DFT results

Crystal	Space group	Case	Functional	Result
CaAs2	P21/m	(010) surface, 3.8 Å film	WC	workfunction 4.02 eV
GaMg2	R32, No. 155	neutral magnesium vacancy (next to 6 Ga and 6 Mg), 24-atom simulation cell	HSEsol	density of states within about 0.4 eV of the Fermi energy 0.351 states/eV per atom
WTa2Zr2C5	Cm, No. 8	titanium replacing zirconium (site 2 of 2), substitution level 1/6	SevenNet-0 (machine-learned potential)	ΔE_sub 0.03 eV
Ir4Cu3O12	Im-3	Rh substituting for Ir, 1 in 8	optB88-vdW	density of states within about 0.4 eV of the Fermi energy 0.760 states/eV per atom; maximum spin magnetic moment on a single atom 0.004 μ_B